Within HSE06 on r²SCAN+rVV10 geometries, non-polar orthorhombic (Pbcn) HfO2 with Al on 12.5% of the cation sites, Ti on 6.25% of the cation sites and compensating vacancies on 3.12% of the O sites (stress-free, one quasi-random Hf26Al4Ti2O62 cell) (remark: not checked against measurements; the polar phase is strongly distorted) is found to have a highest occupied energy level vs. that of the polar Pca2_1 polymorph, aligned on the anions of -0.28 eV and a conduction band edge relative to that of the polar Pca21 phase, with levels aligned at the anions of 0.07 eV.